Task: estimate the GW (G0W0@r2SCAN) result for ZnAl2GeN4 [Pm].
Answer: calculated band-gap energy 3.38 eV

Q: What does r2SCAN+D3(BJ) give for CaSnSi2O7 [C2, no. 5]?
A: The heat of formation is -2.86 eV atom⁻¹.

Task: estimate the DFT (r2SCAN) result for LiAgAl2Se4 (lithium silver aluminum selenide) [I-42m, no. 121] (remark: without LO-TO splitting).
Answer: highest phonon wavenumber at q = 0 (without LO–TO splitting) 411 cm^-1

Task: estimate the LDA+U result for CuAgCl2 (copper silver chloride) [P-4m2, no. 115].
Answer: calculated minimum direct energy gap 0.882 eV

Task: estimate the HISS result for copper selenophosphate [P-43m, no. 215].
Answer: wavenumber of the lowest-lying optical phonon at the Brillouin zone centre (negative if imaginary) 53.94 cm^-1

Q: What does DFT-PBEsol give for MgCdZnO3 (magnesium cadmium zinc oxide) [Cm, no. 8]?
A: The heat of formation is -1.70 eV atom⁻¹.

Task: estimate the r2SCAN+SOC result for HgScAu2Si2 (mercury scandium gold silicide) [P-6m2, no. 187] (+3% (0001) biaxial strain).
Answer: density of states within about 0.2 eV of the Fermi energy 0.301 states/eV per atom, strain energy 18.57 meV/atom and mean in-plane stress σ∥ (positive = tensile) 5.150 GPa

Q: What does r2SCANh give for half-Heusler NbIrGe [F-43m, no. 216]?
A: The calculated band-gap energy is 1.37 eV.

Q: What does hybrid DFT (HSE06) give for Cd3HgSTe3 [Pm, no. 6] (at a pressure of 3 GPa)?
A: The maximum first-shell S–neighbour separation r_max is 2.575 Å and the volume change is -5.898 %.

Q: What does DFT-PBEsol give for InSnSb (indium tin antimonide) [P6_3mc, no. 186] (-1.2% [0001] uniaxial strain)?
A: The strain energy is 0.410 meV/atom and the uniaxial normal stress (compression negative) is -0.403 GPa.

Q: What does DFT (r2SCAN) give for double perovskite Ba2ScTaO6?
A: The ⟨ε∞⟩ is 4.552, the n∞ (orientational average) is 2.134 and the double refraction (ne − no) is 0.000.

Q: What does evGW0@r2SCAN give for NaMoGa2F6 (sodium molybdenum gallium fluoride) [Fm-3m, no. 225]?
A: The calculated band-gap energy is 3.32 eV.

Task: estimate the SevenNet-0 (machine-learned potential) result for LaCoSi [P4/nmm] (on the lattice of YCoSi).
Answer: wavenumber of the lowest-lying optical phonon at the Brillouin zone centre (negative if imaginary) 48.07 cm^-1

Task: estimate the DFT (LDA) result for Hf2TiN (hafnium titanium nitride) [P6_3/mmc, no. 194].
Answer: heat of formation -1.06 eV atom⁻¹

Q: What does rev-vdW-DF2 give for intermetallic HfCu2 [I4/mmm, no. 139]?
A: The calculated band-gap energy is 0.00 eV.

Q: What does r2SCAN+D3(BJ) give for Al2InSe2S2 [Cm, no. 8] (remark: doubtful: the cell and its end members may not have kept one structure)?
A: The alloy formation enthalpy from the C2/m parent compounds In3Se2S2 and Al3Se2S2 is 38.69 meV/atom.

Task: estimate the vdW-DF result for sodium hexafluorotantalate [P4_2/mcm, no. 132] (remark: doubtful: it includes the strain energy of another functional's geometry).
Answer: heat of formation -3.49 eV atom⁻¹

Q: What does hybrid DFT (HSE06) give for RbLi2SeCl [I4mm]?
A: The calculated minimum direct energy gap is 3.948 eV.

Task: estimate the DFT (r2SCAN) result for LaPt5P (lanthanum platinum phosphide) [P4/mmm, no. 123].
Answer: heat of formation -0.71 eV atom⁻¹

Task: estimate the hybrid DFT (HSE06) result for intermetallic YNiCu [P-6m2, no. 187] (remark: without LO-TO splitting).
Answer: highest phonon wavenumber at q = 0 (without LO–TO splitting) 227 cm^-1

Q: What does hybrid DFT (HSE06) give for PdPtBr6 (palladium platinum bromide) [R-3, no. 148] (lattice fixed to that of NiPtBr6) (remark: doubtful: a missing or small moment may come from starting with too little spin, or none)?
A: The density of states within about 0.2 eV of the Fermi energy is 0.603 states/eV per atom.

Task: estimate the r2SCAN+D3(BJ)-ATM result for InAlBAs3 [Cm, no. 8] (remark: doubtful: it includes the strain energy of another functional's geometry).
Answer: heat of formation -0.20 eV atom⁻¹

Task: estimate the DFT (r2SCAN) result for ScZr3O (scandium zirconium oxide) [Pm-3m, no. 221].
Answer: mean atomic volume 18.9 Å³ per atom

Task: estimate the PET-OMAD-S (machine-learned potential) result for Si2GeSn [Pmm2].
Answer: wavenumber of the lowest-lying optical phonon at the Brillouin zone centre (negative if imaginary) 32.31 cm^-1